HSE06@PBE predicts that monoclinic Cd2 O8 S1 Se1 (Pm) has a computed band gap of 4.03 eV.